## Sr₂Pd₃AuBi₄ [P4̄m2, tetragonal]
r2SCAN+rVV10 results
resistivity times mean free path along worst axis: 31.4 ×10⁻¹⁶ Ω m²

## Y₈Si₃Te₄Se [R3̄m, rhombohedral]
r2SCAN+rVV10 results
states at the Fermi level per eV per atom of its element (Y 4d): 0.44
states at the Fermi level per eV per atom of its element (Si 3p): 0.087
states at the Fermi level per eV per atom of its element (Te 5s): 0.002
states at the Fermi level per eV per atom of its element (Te 5p): 0.064
states at the Fermi level per eV per atom of its element (Se 4p): 0.037

## MnNi₉Ga₂ [P4/mmm, tetragonal]
r²SCAN results
states at the Fermi level: 0.57 per eV per atom

## MgMnRh2 [P4/mmm]
r²SCAN results
volume: 14.3 Å³ per atom

## Pd₃Cu₂Au₄ [C2/m, monoclinic]
r²SCAN results
resistivity times mean free path along worst axis: 16.3 ×10⁻¹⁶ Ω m²

## YPdCuSi₂ [I4̄m2, tetragonal]
r²SCAN results
mean Bader basin volume (Y): 15.0 Å³
mean Bader basin volume (Pd): 19.4 Å³
mean Bader basin volume (Cu): 13.8 Å³
mean Bader basin volume (Si): 16.7 Å³

## Rh3IrGa4 [P4/mmm]
r²SCAN results
electrons per atom (filled shells, Ga 4p): 2.1
band centre from the Fermi level (filled shells, Ga 4p): -5.17 eV

## BiMnCl₆ [C2, monoclinic]
r2SCAN+U+rVV10 shifted to the HSE06 gap results
refractive index at 589 nm (nearly perpendicular to the ab plane): 1.87
refractive index at 589 nm (along b): 2.06
refractive index at 589 nm (at 4° from a): 2.18

## Rb₂ScPuO₆ [Fm3̄m, cubic]
r²SCAN results
electron density of states mass: 17 m_e
effective density of conduction states at 300 K: 1.7e+21 per cm³
distance to the next conduction band of its spin: 0.00 eV
hole mass: 7.1 m_e
hole density of states mass: 27 m_e
effective density of valence states at 300 K: 3.6e+21 per cm³

## CsPd₂Hg [R3̄m, rhombohedral]
r²SCAN results
absorption of a small sphere in water (400 to 700 nm): 28 μm²/μm³
absorption of a small sphere in water (700 to 1350 nm): 7.0 μm²/μm³

## La2FePdO6 [C2/m]
r2SCAN+U shifted to the HSE06 gap results
calculated onset above band gap: 0.39 eV
onset of direct absorption at 10 per μm: 3.11 eV
direct absorption at 589 nm: 5.6 per μm
efficiency of an ideal solar cell 0.5 μm thick by direct absorption: 18.5 %

## SrNi₄Bi₁₂ [Im3̄, cubic]
r2SCAN+rVV10 results
interband ε2 (0.5 eV): 100
interband ε2 (0.75 eV): 55
interband ε2 (1 eV): 47
interband ε2 (1.25 eV): 48
interband ε2 (1.5 eV): 36
interband ε2 (2 eV): 24